Computed values

We ran WC on Al1 As1 P1 Tl1 (11$\bar{2}$0) [#156] (t$_{film}$ = 6.2 Å) and found that its ionization energy is 5.17 eV. We ran DFT (PBE) on a (11-20) film of GeTe (about 8 Å thick, with Cd for the outermost Ge) and found that its ionization energy is 4.89 eV. When an ultrathin sheet of In1 Sb3 Te6 [#8] (N = 2 layers) is calculated with r²SCAN+D3(BJ) (remark: doubtful), the ionization energy is 5.10 eV. We ran HSE06@PBE on an ultrathin sheet of indium sulfide (InS) [#194] (N = 4 layers) and found that its ionization energy is 6.34 eV. When a sheet of MoAsF [R3m] (2 layers) is calculated with r2SCAN meta-GGA (remark: doubtful), the ionization energy is 5.98 eV. When an ultrathin sheet of ordered In$_{0.5}$Ga$_{0.5}$Se [#8] (N = 2 layers) is calculated with PBE+D3(BJ), the ionization energy is 5.56 eV. When an ultrathin sheet of ordered CrI$_{0.5}$Cl$_{2.5}$ is calculated with r2SCAN meta-GGA (remark: doubtful), the ionization energy is 7.13 eV. We ran rev-vdW-DF2 on the (11-20) surface of Al4BiAs2Sb [R3m] (10.7 Å film) and found that its ionization energy is 4.87 eV. When the (110) surface plane of Mg-Li-Bi compound MgLiBi [#216] (t$_{film}$ = 9.3 Å) is calculated with rSCAN (remark: doubtful: the cells may differ in a second way, such as a distortion that only some of them made, so their differences needn't come from the stated change), the ionization energy is 4.38 eV. We ran DFT (PBEsol) on the (010) surface of FeSbS [P21/c] (11.7 Å film) (remark: doubtful) and found that its ionization energy is 4.80 eV. We ran rev-vdW-DF2 on an ultrathin sheet of r-BN [#160] (N = 2 layers) (remark: doubtful) and found that its ionization energy is 5.91 eV. When the (11-20) surface of Al2CS [R3m] (13.8 Å film) is calculated with DFT-LDA, the ionization energy is 4.98 eV. We ran PBE+D3(BJ) on an ultrathin sheet of niobium molybdenum rhenium sulfide (NbMoReS$_6$) [#8] (N = 2 layers) (remark: doubtful) and found that its ionization energy is 5.25 eV. When the (11$\bar{2}$0) surface plane of sodium yttrium oxide (NaYO$_2$) [#166] (t$_{film}$ = 3.4 Å) is calculated with DFT (PBE), the ionization energy is 4.32 eV. When the (11-20) surface of Si3C [P3m1] (3.4 Å film) is calculated with DFT (PBEsol), the ionization energy is 4.63 eV. We ran DFT (PBEsol) on the (11$\bar{2}$0) surface plane of potassium platinum carbide (K$_2$PtC$_2$) [#164] (t$_{film}$ = 12.7 Å) and found that its ionization energy is 2.55 eV.